Simulation summary

DFT-LDA run on cadmium diarsenide (CdAs2) (I4122, #98), -2.4% uniaxial strain along [110] finished: calculated band gap = 0.00 eV [lab value: unstrained CdAs2 (I4122): band gap = 1.0 eV (298 K)]
GGA-PBEsol run on Mn2PtB2 (Cmmm) (remark: doubtful: it relaxed to a cell whose proportions differ from the given one's by over 8%) finished: polycrystalline longitudinal sound velocity = 5.870 km s⁻¹, isotropic aggregate V_S = 2.973 km s⁻¹, Debye temperature from elastic constants = 466.2 K
r2SCAN+D3(BJ)-ATM run on AgBa2Br6Na (R3, #146) finished: calculated band gap = 3.64 eV
r²SCAN run on HfP2Sc (I41/amd, #141) finished: ΔE_f = -1.58 eV per atom
HSE run on Ba2BiO6Os (R-3, #148), at 3 GPa (remark: not the ground state) finished: largest local magnetic moment (spin contribution) = 1.681 μB
HSE run on HfYZr2 (P4/mmm, #123) finished: Debye temperature from elastic constants = 223.2 K
r²SCAN run on SrCa2Te3 (P-3m1) finished: directionally averaged hole effective mass (harmonic mean) = 0.360 m₀
GGA-PBEsol run on Ni5Pd (R32, #155) finished: calculated band gap = 0.00 eV
r²SCAN run on Sr2SSe (R3m) finished: average volume per atom = 29.4 Å3/atom
optB86b-vdW run on C2H3AuClN (P21/m) (remark: doubtful: it includes the strain energy of another functional's geometry) finished: ΔE_f = -0.08 eV per atom
r²SCAN run on Li4SrSb2 (R-3m), +1.5% shear strain between [1-100] and [0001] finished: E_strain = 0.341 meV/atom, σ_shear = 0.312 GPa
GGA-PBEsol run on LiFeF6 (R-3) (remark: without LO-TO splitting) finished: highest optical phonon frequency at Γ = 663 cm-1
rVV10 run on ordered CaPd2Si0.5Ge0.5As (Amm2, #38) finished: calculated band gap = 0.00 eV
WC run on SrPbN2 (I-42d) finished: average volume per atom = 18.4 Å3/atom
HSE06+D3(BJ) run on S6SnTaZr (P3m1, #156), at 1 GPa finished: calculated band gap = 0.00 eV
r²SCAN run on LaNiO3 (Imma, #74), +0.75% shear strain between [010] and [001] finished: lowest zone-centre optic mode frequency (negative when imaginary) = 59.40 cm-1
HSE run on wolframite-type nickel molybdate, -3% biaxial strain in the (001) plane (remark: not the ground state) finished: lowest zone-centre optic mode frequency (negative when imaginary) = 98.38 cm-1
r2SCAN+SOC run on Cu4Si (Cmmm, #65) finished: average volume per atom = 12.8 Å3/atom
GFN1-xTB (tight binding) run on GaB4N3P2 (Imm2) finished: average volume per atom = 9.7 Å3/atom
AM05 run on In4Rb3Se4Tl (Cm, #8) (remark: doubtful: it includes the strain energy of another functional's geometry) finished: ΔE_f = -0.65 eV per atom
GLLB-SC run on LiNbO6Se (R3, #146) finished: calculated minimum direct band gap = 3.786 eV
r²SCAN run on AgInY6Zn4 (I4/mmm, #139) finished: DOS within ~0.4 eV of E_F = 0.729 states/eV per atom, highest zone-center phonon frequency of the computed cell = 175.8 cm-1, ΔH_mix relative to Y3AgZn2 (P4/mmm) and Y3InZn2 (P4/mmm) = 1.287 meV/atom
GGA-PBEsol run on BaCaAuAs (F-43m) (remark: doubtful: two programs disagree under PBEsol) finished: κ_l,avg (300 K, no isotope scattering) = 0.683 W/mK
MACE-MPA-0 (machine-learned potential) run on MoTaW4 (P-3m1, #164) finished: lowest zone-centre optic mode frequency (negative when imaginary) = 147.0 cm-1
PET-OMAD-S (machine-learned potential) run on YHf2B6 (P6/mmm) finished: average volume per atom = 10.4 Å3/atom
GGA-PBEsol run on ScZrTi2P2 (I4mm) finished: DOS within ~0.2 eV of E_F = 0.729 states/eV per atom, VRH shear modulus G = 86.63 GPa, Hill Young's modulus E_H = 216.2 GPa, elastic modulus C11 = 217.1 GPa, elastic modulus C12 = 124.5 GPa, elastic modulus C13 = 76.17 GPa
GGA-PBEsol run on AgSnSb (Ima2) finished: average volume per atom = 23.3 Å3/atom
DFT-LDA run on RbKZn2As2 (P-3m1) finished: electron effective mass = 0.05 m₀
HSE run on Na2ZnO2 (R-3m) finished: calculated minimum direct band gap = 0.783 eV
PBEsol+U run on GeO4Ti (I-4m2, #119), -2.4% biaxial strain in the (110) plane finished: E_strain = 10.60 meV/atom, mean in-plane stress (negative in compression) = -6.271 GPa
PET-OMat-S (machine-learned potential) run on Ag2PbSTe2 (Cmc21) finished: VRH shear modulus G = 6.42 GPa, Hill Young's modulus E_H = 18.21 GPa, Poisson's ratio (Hill) = 0.417, polycrystalline longitudinal sound velocity = 2.718 km s⁻¹, isotropic aggregate V_S = 1.025 km s⁻¹, Debye temperature from elastic constants = 108.9 K
GGA-PBEsol run on NiRuSi2 (Cm, #8) (remark: without LO-TO splitting) finished: highest optical phonon frequency at Γ = 442 cm-1